formula, symmetry, method, volume [Å³ per atom]
AgAu₄Ba₂Cd₂Zn, #21, PET-MAD-S 1.6 (machine-learned potential), 24.6
GeVZr, #139, r2SCAN+rVV10, 16.7